Calculated properties

crystal & case & method & remark & quadrupole coupling eQVzz/h of ⁵¹V [MHz] \\
\hline
c-boron nitride & vanadium-for-B substitution, charge -1, spin 3/2, about C3v symmetry, nucleus: V with 4 N at 1.85 to 1.86 Å, part of the defect and with the most spin & PBEsol on HSE06 geometries & not checked against measurements & 7.14 \\
sinoite (disilicon dinitride oxide) & vanadium-for-Si substitution, charge -1, spin 1, about C1 symmetry, nucleus: V with 1 O at 1.81 Å and 3 N at 1.92 to 1.95 Å, part of the defect and with the most spin & r²SCAN on HSE06 geometries & not checked against measurements & 1.34 \\